Calculated properties

Q: What does HSE06 give for the (100) surface of Pb3Sn2S4Se [I4mm] (4.2 Å film)?
A: The VBM depth below vacuum is 5.1 eV.

Q: What does r2SCAN give for a (100) slab of bismuth orthoborate [P2_1/c, #14] (12.4 Å thick film)?
A: The VBM depth below vacuum is 6.0 eV.